First-principles data

a single Zr adatom on Mo(211)
functional: r2SCAN+rVV10
remark: this method missed its lab check on barriers; the slab's magnetism may be an artefact
activation energy for adatom hopping along the easiest direction: 0.407 eV
surface migration energy by the hopping mechanism, second easiest direction: 2.481 eV

Zn monomer on Pd(100)
functional: r2SCAN+rVV10
remark: this method missed its lab check on barriers; the slab's magnetism may be an artefact
activation energy for adatom hopping along the easiest direction: 0.774 eV
E_exch, barrier for swapping with a top-layer atom: 0.911 eV

lone cobalt adatom on monolayer MoSe₂
functional: rev-vdW-DF2
remark: the same calculation in r2SCAN+rVV10 missed its lab check on barriers; assumes that the spin changes freely along the path
activation energy for adatom hopping along the easiest direction: 1.129 eV

a single Na adatom on monolayer WS2
functional: HSE06//r2SCAN+rVV10
remark: the same calculation in r2SCAN+rVV10 missed its lab check on barriers
activation energy for adatom hopping along the easiest direction: 0.073 eV

isolated Co adatom on strained Ag(111) (in-plane εxx = εyy = −1.5%)
functional: RPBE
remark: not checked against measurements
activation energy for adatom hopping along the easiest direction: 0.044 eV

Ni/Co(0001) (single adatom, 3% biaxial tensile strain)
functional: RPBE
remark: not checked against measurements
activation energy for adatom hopping along the easiest direction: 0.153 eV

Ga monomer on Ru(0001)
functional: r2SCAN+rVV10
remark: this method missed its lab check on barriers; the program warned about an electronic state
activation energy for adatom hopping along the easiest direction: 0.169 eV

lone antimony adatom on otherwise adsorbate-free β-Si₃N₄(0001)
functional: PBEsol
remark: the same calculation in r2SCAN+rVV10 missed its lab check on barriers; the surface is metastable, as it has a lower form
activation energy for adatom hopping along the easiest direction: 1.582 eV

Cr monomer on Cu(100)
functional: r2SCAN+rVV10
remark: this method missed its lab check on barriers
activation energy for adatom hopping along the easiest direction: 0.370 eV

a single Y adatom on bare RuAl(110)
functional: r2SCAN+rVV10
remark: this method missed its lab check on barriers; the program warned about an electronic state; the slab's magnetism may be an artefact
activation energy for adatom hopping along the easiest direction: 0.487 eV
surface migration energy by the hopping mechanism, second easiest direction: 0.777 eV

Cr/NiAl(110) (single adatom, bare surface)
functional: rev-vdW-DF2
remark: the same calculation in r2SCAN+rVV10 missed its lab check on barriers
activation energy for adatom hopping along the easiest direction: 0.292 eV
surface migration energy by the hopping mechanism, second easiest direction: 0.394 eV

Na monomer on Ta(110)
functional: r2SCAN+rVV10
remark: this method missed its lab check on barriers
activation energy for adatom hopping along the easiest direction: 0.025 eV

W self-adatom on W(110) with 25 at.% Mo in the outermost layer
functional: r2SCAN+rVV10
remark: not checked against measurements; the added element's arrangement is assumed
activation energy for adatom hopping along the easiest direction: 0.952 eV

isolated Cr atom on F–Si(111) with one F bonded to every outermost Si atom
functional: PBEsol
remark: the same calculation in r2SCAN+rVV10 missed its lab check on barriers; an idealized termination
activation energy for adatom hopping along the easiest direction: 0.103 eV

In monomer on Rh(110)
functional: PBEsol
remark: the same calculation in r2SCAN+rVV10 missed its lab check on barriers
activation energy for adatom hopping along the easiest direction: 0.358 eV
surface migration energy by the hopping mechanism, second easiest direction: 1.083 eV
E_exch, barrier for swapping with a top-layer atom: 0.909 eV

a single Pd adatom on bare β-Mo2N(001)
functional: r2SCAN+rVV10
remark: this method missed its lab check on barriers; the slab's magnetism may be an artefact
activation energy for adatom hopping along the easiest direction: 1.311 eV
surface migration energy by the hopping mechanism, second easiest direction: 1.325 eV